| Crystal | Space group | Method | Result |
|---|---|---|---|
| Y<sub>8</sub>IrIn<sub>2</sub> | C2/m | r2SCAN | Y 4d orbital occupancy per atom 2.0; E<sub>F</sub>-referenced center of mass of the occupied Y 4d partial DOS -1.47 eV; Ir 5d orbital occupancy per atom 8.1; E<sub>F</sub>-referenced center of mass of the occupied Ir 5d partial DOS -2.93 eV; In 5s orbital occupancy per atom 1.2; E<sub>F</sub>-referenced center of mass of the occupied In 5s partial DOS -5.80 eV |
| Ba<sub>4</sub>IrAuBr<sub>2</sub> | P2/m | r2SCAN+rVV10 | Ba 5p orbital occupancy per atom 6.0; E<sub>F</sub>-referenced center of mass of the occupied Ba 5p partial DOS -14.15 eV; Ir 5d orbital occupancy per atom 8.9; E<sub>F</sub>-referenced center of mass of the occupied Ir 5d partial DOS -1.75 eV; Au 5d orbital occupancy per atom 9.8; E<sub>F</sub>-referenced center of mass of the occupied Au 5d partial DOS -4.97 eV |
| Y2CuP2O | C2/m | r2SCAN | O 2p orbital occupancy per atom 4.9; centroid of the occupied O 2p PDOS (E<sub>VBM</sub> = 0) -4.97 eV |
| Ca3EuN2I2 | Pm | r2SCAN | Eu 5d orbital occupancy per atom 1.3; centroid of the occupied Eu 5d PDOS (E<sub>VBM</sub> = 0) -3.28 eV; Eu 4f orbital occupancy per atom 6.9; centroid of the occupied Eu 4f PDOS (E<sub>VBM</sub> = 0) -0.14 eV; N 2p orbital occupancy per atom 4.6; centroid of the occupied N 2p PDOS (E<sub>VBM</sub> = 0) -2.62 eV |
| Lu<sub>2</sub>Zn<sub>17</sub> | R-3m | r2SCAN | Lu 5d orbital occupancy per atom 3.2; E<sub>F</sub>-referenced center of mass of the occupied Lu 5d partial DOS -2.36 eV; Lu 4f orbital occupancy per atom 14; E<sub>F</sub>-referenced center of mass of the occupied Lu 4f partial DOS -5.31 eV; Zn 3d orbital occupancy per atom 10; E<sub>F</sub>-referenced center of mass of the occupied Zn 3d partial DOS -7.86 eV |
| BaCo3O6 | C2/m | r2SCAN+U | Ba 5p orbital occupancy per atom 5.9; centroid of the occupied Ba 5p PDOS (E<sub>VBM</sub> = 0) -11.23 eV; Co 3d orbital occupancy per atom 7.1; centroid of the occupied Co 3d PDOS (E<sub>VBM</sub> = 0) -2.42 eV; O 2p orbital occupancy per atom 5.0; centroid of the occupied O 2p PDOS (E<sub>VBM</sub> = 0) -3.13 eV |
| BiIn<sub>4</sub>SnS<sub>8</sub> | R3m | r2SCAN+rVV10 | Sn 5s orbital occupancy per atom 1.8; E<sub>F</sub>-referenced center of mass of the occupied Sn 5s partial DOS -6.16 eV; Sn 5p orbital occupancy per atom 1.7; S 3p orbital occupancy per atom 4.6; E<sub>F</sub>-referenced center of mass of the occupied S 3p partial DOS -3.93 eV |
| YB | R-3m | r2SCAN+rVV10 | Y 4d orbital occupancy per atom 2.0; E<sub>F</sub>-referenced center of mass of the occupied Y 4d partial DOS -1.73 eV; B 2p orbital occupancy per atom 2.4; E<sub>F</sub>-referenced center of mass of the occupied B 2p partial DOS -3.30 eV |
| GaPSe<sub>4</sub> | P-42c | r2SCAN+rVV10 | Ga 4s orbital occupancy per atom 1.0; centroid of the occupied Ga 4s PDOS (E<sub>VBM</sub> = 0) -6.92 eV; Ga 4p orbital occupancy per atom 1.7; P 3p orbital occupancy per atom 2.9; Se 4p orbital occupancy per atom 4.3; centroid of the occupied Se 4p PDOS (E<sub>VBM</sub> = 0) -2.37 eV |
| FeI<sub>2</sub> (iron(II) iodide) | C2/m | r2SCAN+U+rVV10 | Fe 3d orbital occupancy per atom 6.3; centroid of the occupied Fe 3d PDOS (E<sub>VBM</sub> = 0) -3.97 eV; I 5p orbital occupancy per atom 5.5; centroid of the occupied I 5p PDOS (E<sub>VBM</sub> = 0) -1.93 eV |
| Hf<sub>2</sub>Co<sub>3</sub> | Cmce | r2SCAN | Hf 5d orbital occupancy per atom 3.1; E<sub>F</sub>-referenced center of mass of the occupied Hf 5d partial DOS -2.53 eV; Co 3d orbital occupancy per atom 7.8; E<sub>F</sub>-referenced center of mass of the occupied Co 3d partial DOS -2.43 eV |
| V<sub>2</sub>Ni<sub>9</sub>Rh | P4/mmm | r2SCAN | V 3d orbital occupancy per atom 3.9; E<sub>F</sub>-referenced center of mass of the occupied V 3d partial DOS -2.91 eV; Ni 3d orbital occupancy per atom 8.8; E<sub>F</sub>-referenced center of mass of the occupied Ni 3d partial DOS -2.33 eV; Rh 4d orbital occupancy per atom 8.5; E<sub>F</sub>-referenced center of mass of the occupied Rh 4d partial DOS -2.59 eV |